Calculated properties

We ran r2SCAN ΔSCF on r2SCAN+rVV10 geometries on a Br atom (bonded to Hf of the surface) of reacted HBr (split into Br (on Hf) and H (on O)) on amorphous HfO2 surface at a coverage of 6.7 F atoms per nm² (adsorbate coverage of 0.84 per nm²) (remark: not checked against measurements; one small patch, and a learned potential made the glass; the surface is metastable, as it has a lower form; other products may be lower) and found that its Br 3d5/2 XPS chemical shift referenced to the Br atom bonded to H in the free HBr molecule is -3.75 eV, its Br 3d5/2 CLS in the initial-state approximation, relative to Br bonded to H in isolated HBr molecules is -1.51 eV and its Br 3d5/2 core-level shift minus its initial-state part, relative to Br bonded to H in gas-phase HBr is -2.24 eV.
When a Br atom (in BrGa; bonded to Ga) of reacted GaBr3 (split into BrGa (on Cu) and 2 × Br (on Cu)) on bare Cu(111) slab (adsorbate coverage of 1.14 per nm²) is calculated with RPBE ΔSCF on r2SCAN+rVV10 geometries (remark: not checked against measurements; other products may be lower; a charge-transfer final state, so the main line may lie higher), the Br 3d5/2 binding energy shift relative to Br bonded to Ga in gas-phase GaBr3 (work function of the adsorbate-free surface added) is -2.68 eV.